Computed values

When an O atom (bonded to 1 In, 1 Ga and 1 Zn; 3.65 Å from the defect) at an O vacancy (charge +2; the missing O was bonded to 2 Ga and 1 Zn; nearest metals Zn at 2.8 Å, Ga at 3.0 Å, Ga at 3.1 Å, Ga at 3.1 Å and Zn at 3.1 Å) in InGaZnO4 in a low-density amorphous state at 5.24 g/cm³ is calculated with LAK on r²SCAN geometries (remark: such values missed their lab check; a learned potential made the glass; includes a lasting rearrangement of the glass), the C_Q (e²qQ/h) of ¹⁷O is 5.91 MHz.